First-principles data

formula; functional; mass per unit volume [g/cc]; signed distance to the hull of all other phases (positive above) [meV per atom]; cohesive energy [eV/atom]
beta-Co2As2O7; DFT-r2SCAN; 4.85; 45; 4.47